DFT results

the gas-phase dissociative ionization e⁻ + InMe(dmp) → InMe⁺ + dmp + 2 e⁻, dmp: 3-dimethylaminopropyl by B2GP-PLYP-D3(BJ)//ωB97X-D3(BJ) (remark: not checked against measurements) -> Eth (thermochemical, 0 K) 8.84 eV
gas-phase dissociative electron attachment e⁻ + HfCp2Cl2 → HfCp2Cl + Cl⁻ by ωB97M-V//ωB97X-D3(BJ) (remark: not checked against measurements) -> Eth (thermochemical, 0 K) 1.08 eV
gas-phase dissociative ionization e⁻ + InBr3(PMe3) → InBr2(PMe3)⁺ + Br + 2 e⁻ by PBE0-D3(BJ)//ωB97X-D3(BJ) (remark: not checked against measurements) -> Eth (thermochemical, 0 K) 9.68 eV
the gas-phase dissociative electron attachment e⁻ + SnCl(OEt) → SnCl⁻ + OEt by r2SCAN-D4//ωB97X-D3(BJ) (remark: not checked against measurements; a structure keeps a stray imaginary mode) -> Eth (thermochemical, 0 K) 1.84 eV